Simulation summary

rev-vdW-DF2 run on conversion of Al(CH₃CH(CH₂)CH₃)3 and TiCl₄ into Al(CH₃CH(CH₂)CH₃)3Cl and TiCl₃ (all adsorbed) on the aluminum-terminated (110) face of Al₃Ti (remark: this method missed its lab check; the saddle is only one stage's, and another may be higher; DFT didn't follow the whole path) finished: transition-state energy relative to the separately adsorbed reactants = 1.37 eV
ωB97M-V//PBE0-D3(BJ) run on gas-phase reaction Hf(NMe2)(OMe)3 → HfH(OMe)3 + MeN=CH2 (remark: not checked against measurements; the saddle lies below the separated products) finished: HTS − H_reactants at 298 K, single step = 174.2 kJ mol⁻¹, one-step free-energy barrier, ΔG‡, at T = 298 K and p = 1 bar = 181 kJ mol⁻¹, one-step free-energy barrier, ΔG‡, at T = 500 K and p = 1 bar = 185 kJ mol⁻¹, one-step free-energy barrier, ΔG‡, at T = 700 K and p = 1 bar = 188 kJ mol⁻¹
PBE0-D3(BJ)/SMD//B3LYP-D4 run on Si–N bond-breaking reaction between NH₃ and Si(NH₂)₂F-NHSiH₃ (silicon nitride in the cluster approximation) under aqueous conditions, 3 further explicit waters, etchant at 1 mol/L, associative path (remark: this method missed its lab check; the vibrations don't confirm a saddle) finished: ΔG_TS1 referenced to the separate reactants (Si–O bond making and H transfer, T = 25 °C) = 46.2 kJ mol⁻¹
scalar-relativistic PBE0 run on isolated neutral P–Cd atom pair, lowest electronic state found, relative to the separate atoms (remark: not checked against measurements) finished: pair potential V(r) at r = 0.25 Å = 7748.1 eV, pair potential V(r) at r = 0.3 Å = 5151.7 eV, pair potential V(r) at r = 0.35 Å = 3581.2 eV, pair potential V(r) at r = 0.4 Å = 2513.5 eV, pair potential V(r) at r = 0.45 Å = 1804.8 eV, pair potential V(r) at r = 0.5 Å = 1330.4 eV
HSE06 on r2SCAN geometries run on amorphous In-Ga-Zn oxide (In:Ga:Zn = 1:3:2), O atom (bonded to 1 In and 2 Ga; 2.96 Å from the defect) at an O vacancy holding two H (charge +2; as one H on metal and a hydroxyl; the missing O was bonded to 1 In, 1 Ga and 2 Zn; nearest metals Ga at 1.7 Å, Zn at 2.1 Å, Zn at 2.3 Å, In at 2.8 Å and Ga at 3.5 Å) (remark: such values missed their lab check; a learned potential made the glass) finished: ¹⁷O quadrupole coupling constant (C_Q) = 5.53 MHz
r2SCAN-D4//ωB97X-D3(BJ) run on gas-phase ion-pair formation e⁻ + Si(nPr)Cl2 → Si(nPr)Cl⁺ + Cl⁻ + e⁻ (remark: not checked against measurements) finished: thermochemical threshold at 0 K = 8.01 eV
r2SCAN run on NiAl (Pm-3m), Si on Ni's site at the antiphase boundary on (110), with a shift of 1/2[1-11], after sliding sideways from the ideal structure finished: nearest-neighbor distance of Si on the site nearest the fault plane = 2.359 Å, Bader charge on Si in the bulk-like region far from the fault = -1.79 e, dNN(Si) far from the fault = 2.567 Å, defect relaxation volume away from the fault, in the bulk-like region = 4.5 Å3
DD-PBE0 run on N_O defect in a-In-Zn-O (In/Zn = 2/1), at an O site originally bonded to In at 2.05 Å, In at 2.10 Å, In at 2.20 Å, In at 2.34 Å (remark: a learned potential made the glass; not checked against measurements, and a related check on crystals missed; a single hole may be bound too weakly; one site in one model) finished: effective correlation energy U_eff = -0.36 eV
ωB97M-V/SMD//B3LYP-D4 run on intermediate in the aqueous cleavage of the Ge-O bond of GeH(GeH3)2-OH (a cluster model of germanium) by H3PO4, 3 further explicit waters, etchant at 1 mol/L, associative path; at this point: adduct finished: Ge-O Wiberg bond order (bond to the leaving group) = 0.16, net atomic charge of the germanium centre from intrinsic atomic orbitals = 0.51 e, intrinsic atomic orbital (IAO) charge of the departing oxygen = -0.76 e
r2SCAN+rVV10 run on a-Si₃N₄ with an areal density of 4.3 per nm² for NH₂ and 4.3 per nm² for NH, reaction RuO4 → RuO4* (in which the surface's Si-N bond parts) at a full inhibitor layer of butylamine (bound by BuNH2 → C4H11N*; 1.7 per nm²), less one molecule per cell,, 1.16 nm² cell (remark: not checked against measurements; its edge-sharing tetrahedra may be unusually reactive; one patch of a glass that a learned potential made; other bonds change too; the slab has a lower form) finished: energy of the adsorbed products relative to the separated reactants = -0.38 eV
optB88-vdW//rev-vdW-DF2 run on splitting of surface-bound SiHCl into surface-bound SiH and one chlorine adatom on the molybdenum/silicon-terminated (110) face of tetragonal MoSi₂ (remark: not checked against measurements) finished: reaction energy relative to isolated adsorbed species, without coadsorbate interactions = -0.37 eV
r2SCAN+rVV10 run on bare β-Ga2O3(010), reaction SiMe3(NMe2) → SiMe3* + NMe2* (dissociative adsorption), 1.37 nm² cell finished: zero-point energy correction to the activation energy from the adsorbed state = -0.02 eV, ΔE_ZPE of the TS with respect to the separated reactants = -0.02 eV, ΔZPE_ads before reaction = 0.01 eV, ZPE contribution to the overall reaction energy, from the separated reactants to the product = 0.00 eV
HSE06 run on amorphous InTiO_x with In/Ti = 5/1 (atomic ratio) (remark: a learned potential made the glass; not checked against measurements; this method's gaps are too narrow, to judge by measurements on In-Ga-Zn oxides; larger cells give narrower gaps) finished: calculated electronic band gap, tail states included = 2.66 eV
LAK on r2SCAN geometries run on amorphous In-Ga-Zn oxide (In:Ga:Zn = 2:1:1), O atom (bonded to 2 In and 1 Ga at 1.80 to 2.31 Å), defect-free, quenched sample 6 (remark: such values missed their lab check; a learned potential made the glass) finished: ¹⁷O quadrupole coupling constant (C_Q) = 4.51 MHz
r2SCAN run on (213̄1) twin in hcp Ru doped with Cu at the boundary, substituting for Ru 2.2 Å from the boundary plane, one solute atom per 0.93 nm² (remark: this method missed its lab check) finished: solute segregation energy, referenced to a substitutional site in bulk Ru (negative values favour segregation) = -0.41 eV
harmonic transition-state theory on rev-vdW-DF2 run on the reaction CH2CH2OH* → CH2CHOH* + H* on Rh(111) (remark: this method missed its lab check on barriers) finished: log10(k1/s⁻¹), forward step, T = 200 °C = 8.6, log10(k1/s⁻¹), forward step, T = 300 °C = 9.4, log10(k1/s⁻¹), forward step, T = 400 °C = 9.9, log10 of the backward rate constant in site⁻¹ s⁻¹ at 300 °C and unit coverages = 5.8
r2SCAN+rVV10 run on initially bare monoclinic ZrO2(-111), after replacing 3.0 O per nm² by S, 1.33 nm² cell finished: total number of ruptured back bonds in the cell = 0.0
r2SCAN+rVV10 run on (001)-oriented ferroelectric BaTiO₃ film (P4mm) sandwiched between short-circuited cobalt-terminated CoAl(001) electrodes, 17 cation planes thick, ending in BaO, CsCl-type CoAl strained to fit the film, abrupt single-domain model (remark: not checked against measurements) finished: mid-film ε⊥ (vs. bulk clamped to the film's in-plane lattice) = -0.7 %, mean out-of-plane polar shift between the cation and anion sublattices in the bulk = 0.14 Å
r2SCAN+rVV10 run on monoclinic HfO₂(1̄11) ALD starting surface with 2.3 terminal hydroxyls and 2.3 bridging hydroxyls (OH) per nm², reaction O-H* + HfBr4 → O-HfBr3* + HBr (first ligand exchange), 1.31 nm² cell (remark: not checked against measurements; other bonds change too) finished: reaction energy with both reactants and products at infinite separation = -1.89 eV, E_rxn with the gaseous product still adsorbed, relative to the separated reactants = -2.58 eV, energy required to desorb the gaseous product = 0.69 eV
scalar-relativistic r2SCAN run on isolated neutral H–Sc atom pair, lowest electronic state found, head-on collision, by centre-of-mass energy (remark: not checked against measurements) finished: apsis of the collision at 1 eV = 1.184 Å, apsis of the collision at 3 eV = 1.080 Å, apsis of the collision at 10 eV = 0.877 Å, apsis of the collision at 30 eV = 0.654 Å, apsis of the collision at 100 eV = 0.4407 Å, apsis of the collision at 300 eV = 0.2758 Å
r2SCAN run on amorphous InGaZnO4, In atom (bonded to 5 O at 2.06 to 2.26 Å), defect-free, quenched sample 8 (remark: such values missed their lab check, which had only other elements; a learned potential made the glass) finished: ¹¹⁵In NQCC (C_Q) = -225 MHz, asymmetry ηQ of the quadrupole coupling tensor = 0.67
ωB97M-V/SMD//B3LYP-D4 with 12 explicit outer waters run on aqueous [Ru(NO3)(OH)(H2O)4], octahedral, singlet, ligand bound by 1 O; ligand, in any protonation state: nitrate finished: intrinsic atomic orbital charge summed over the explicit outer waters = 0.05 e
rev-vdW-DF2//r2SCAN+rVV10 run on Si(100)-(2×1), with one H on each dimer atom, etch step (*Ge)(*Si)(*SiH)SiF + HF(g) + H2O(g) → (*Ge)(*SiH)SiF2 + *SiH + H2O(g) (HF breaking the Si-Si back bond, with H2O as the proton's relay; Ge in place of one of the site's Si neighbours), 1.18 nm² cell (remark: not checked against measurements) finished: total binding energy of the two co-adsorbed molecules before reaction (negative if bound) = -0.80 eV, energy of the separated products relative to the separated reactants = -0.78 eV, energy change from the separated reactants to the products as adsorbed, desorption not included = -1.07 eV, E_des(product) = 0.29 eV
PBE0-D3(BJ)/SMD//B3LYP-D4 run on aqueous-phase, H₂PO₄⁻-mediated Si–N hydrolysis of the SiN_x cluster model Si(OH)₃-NHSiH₃, 3 further explicit waters, etchant at 1 mol/L, associative path (remark: this method missed its lab check; the change with temperature is unreliable; ωB97M-V's Si-N barriers are far below those from measured etch rates) finished: log10 of the Eyring rate constant per bond (s⁻¹) at 80 °C and 1 M etchant = 3.4, log10 of the Eyring rate constant per bond (s⁻¹) at 160 °C and 1 M etchant = 3.2